Computed values

4H-SiC, point defect Mn_Si, 4H polytype, charge -1, spin 2, on the quasi-cubic site of Si, about Cs symmetry, nucleus: Si with 4 C at 1.83 to 1.90 Å, 3.09 Å from the atom with the most spin, mean of 2 alike, the higher in isotropic coupling's size of 2 such / r2SCAN on HSE06 geometries (remark: the isotropic part lacks core polarization) / isotropic hyperfine constant a(²⁹Si): -9.45 MHz / ²⁹Si dipolar hyperfine coupling T (A∥ = a_iso + 2T): -0.62 MHz
Si, Zn_Si-Cu_i associate, charge 0, spin 1/2, about Cs symmetry, nucleus: Si with 4 Si at 2.36 to 2.37 Å, 3.82 Å from the atom with the most spin, mean of 2 alike / DD-PBE0 on HSE06 geometries (remark: the isotropic part lacks core polarization) / isotropic hyperfine constant a(²⁹Si): -10.6 MHz / ²⁹Si dipolar hyperfine coupling T (A∥ = a_iso + 2T): -3.89 MHz
alpha-quartz SiO2 (P3221), Mg on Si's site next to interstitial H, charge 0, spin 1/2, about C1 symmetry, nucleus: Si with 4 O at 1.61 Å, 1.61 Å from the atom with the most spin / r2SCAN on HSE06 geometries (remark: the isotropic part lacks core polarization) / isotropic hyperfine constant a(²⁹Si): 20.9 MHz / ²⁹Si dipolar hyperfine coupling T (A∥ = a_iso + 2T): 0.57 MHz
β-Si3N4 (P6_3/m), Si_N-V_N associate, charge -3, spin 1/2, on the N site with 3 Si at a mean 1.74 Å and the N site with 3 Si at a mean 1.74 Å, about C1 symmetry, nucleus: Si with 3 Si at 2.18 to 2.20 Å, part of the defect, 3.39 Å from the atom with the most spin / DD-PBE0 on HSE06 geometries (remark: the isotropic part lacks core polarization) / isotropic hyperfine constant a(²⁹Si): 21.5 MHz / ²⁹Si dipolar hyperfine coupling T (A∥ = a_iso + 2T): 2.60 MHz